Formula, Space group, Method, Result
C1 F2 O3 S2, #152, r²SCAN+D4, density 2.46 g/cm³; energy above competing phases 388 meV/atom
Al1 C1 O1 Sc1, #166, r²SCAN+rVV10, density 3.59 g/cm³; energy above competing phases 15 meV/atom; cohesive energy 6.58 eV/atom
Al1 Cu2 S3, #9, r2SCAN, density 3.83 g/cm³; energy above competing phases 3 meV/atom; cohesive energy 4.12 eV/atom; states at Fermi level 0.56 per eV per atom
cubic perovskite SrCrO3, Pm-3m, r2SCAN, density 5.63 g/cm³; energy above competing phases 23 meV/atom; cohesive energy 5.44 eV/atom; states at Fermi level 0.45 per eV per atom
ordered GaSb0.5As0.5, #122, r2SCAN, density 5.44 g/cm³; energy above competing phases 17 meV/atom; cohesive energy 3.10 eV/atom
perovskite lutetium manganite, -, r²SCAN+U, density 8.38 g/cm³; energy above competing phases 34 meV/atom
anti-Ruddlesden-Popper Ca4Sb2O, #139, r²SCAN+rVV10, density 3.95 g/cm³; energy above competing phases -74 meV/atom; cohesive energy 4.35 eV/atom
CrWO4, Cmmm, r2SCAN, density 7.92 g/cm³; energy above competing phases 42 meV/atom; cohesive energy 6.11 eV/atom